Simulation summary

r2SCAN gives monoclinic lanthanum lutetium tungsten nitride LaLuW2N6 (space group Pc) an electronic permittivity of 11.69.

r2SCAN gives theta-Al2O3 an electronic permittivity of 2.97, a lowest optical vibration of 198 cm⁻¹, a highest vibration at Γ, with the longitudinal shift of 961 cm⁻¹ and a polar coupling factor 1/ε∞ − 1/ε0 of 0.216. Measurements on Al2O3 (phase not stated) find an electronic permittivity of 3.1 (square of refractive index).

PBEsol predicts that Ho2ZnTiO6 (space group P21/m) has an electronic permittivity of 5.41, a lowest optical vibration at Γ of 77 cm⁻¹, a highest vibration at Γ, with the longitudinal shift of 708 cm⁻¹ and a mean frequency of the polar vibrations of 169 cm⁻¹.

r2SCAN predicts that Zr(SeO3)2 (space group P21) has an electronic permittivity of 3.50, a lowest optical vibration at Γ of 39 cm⁻¹, a highest vibration at Γ, with the longitudinal shift of 937 cm⁻¹ and a mean frequency of the polar vibrations of 208 cm⁻¹.